Crystal, Space group, Functional, Result
NaAlP2Se3S3, P1, HSE06+D3, density 3.230 g/cm³; mean distance to the nearest neighbour 2.199 Å; lattice constant a 6.217 Å; lattice constant b 6.233 Å; lattice constant c 7.059 Å; mean distance from Se to its nearest neighbour 2.191 Å
intermetallic Sc2Co2RuIr, C2/m, DFT (r2SCAN), density 9.140 g/cm³; mean distance to the nearest neighbour 2.590 Å; lattice constant a 8.721 Å; lattice constant b 4.847 Å; lattice constant c 5.418 Å; β of the conventional cell 127.4 °
BaSrZn2SiAl, P3m1, DFT (r2SCAN), density 4.230 g/cm³; mean distance to the nearest neighbour 2.817 Å; lattice constant a 4.358 Å; lattice constant c 9.803 Å; mean distance from the Al site to its 3 nearest neighbours 2.516 Å
silver sodium lanthanum iodide (AgNa2LaI6), R3, DFT (r2SCAN), density 4.466 g/cm³; mean distance to the nearest neighbour 3.102 Å; lattice constant a 7.917 Å; lattice constant c 21.66 Å; mean distance from the Ag site to its 6 nearest neighbours 3.095 Å